At the HSE06 level, zinc palladium oxide (ZnPd₃O₆) (space group Cmmm) shows a calculated bandgap energy of 1.09 eV.

According to r2SCAN, Ti3Co4Sb3 (space group Imm2) has a calculated bandgap energy of 0.00 eV.

According to r2SCAN, Ag₁₀Tc(PO₄)₄F (space group I4̄) has a calculated bandgap energy of 1.25 eV.

At the HSE06 level, AlMo₃Si₂ON₈H₃ (space group P3m1) shows a calculated bandgap energy of 1.09 eV.

At the r2SCANh level, CaUZr₂₂O₂₄N₁₆ (space group P1) shows a calculated bandgap energy of 2.84 eV.

At the HSE06 level, magnesium chromium oxide (Mg₅Cr₇O₁₆) (space group C222₁) shows a calculated bandgap energy of 0.77 eV.

At the r2SCAN+U+rVV10 level, Ni2SiO4 (space group Fd-3m) shows a calculated bandgap energy of 3.69 eV.

According to HSE06, GdBi₃₀CrSe₄₀S₈ (space group P1) has a calculated bandgap energy of 0.71 eV.

According to r2SCAN, sodium niobium oxide (Na₃NbO₄) (space group I4̄3m) has a calculated bandgap energy of 4.65 eV.

According to HSE06, SrSO₄ (space group I4₁/a) has a calculated bandgap energy of 7.93 eV.

At the r2SCAN level, Fe2VSi (space group Ama2) shows a calculated bandgap energy of 0.00 eV.

According to r2SCAN+U, Mn₇VSi₁₆O₄₀ (space group P1) has a calculated bandgap energy of 2.43 eV.